Simulation summary

| Compound | System | Theory | Remark | Initial-state O 1s core-level binding energy shift relative to the O average in the defect-free film [eV] | O 1s binding energy shift in the initial-state approximation, relative to the same atom without the defect [eV] |
|---|---|---|---|---|---|
| amorphous InGaZnO4 of low density (5.53 g/cm³) | O atom (neighbours Ga at 1.91 Å (which has 5 O), In at 2.22 Å (5 O), In at 2.24 Å (5 O), In at 2.26 Å (5 O); 2.45 Å from the defect) at an O vacancy holding one H (charge +1; as H on metal; the missing O was bonded to 3 In and 1 Ga; nearest metals Ga at 1.9 Å, In at 2.5 Å, In at 2.5 Å, In at 2.6 Å and Ga at 3.3 Å) | r2SCAN | not checked against measurements; a learned potential made the glass; without the cell's charged background, about 0.2 eV higher per unit of positive charge; with the core hole its sign may differ | 0.61 | 0.41 |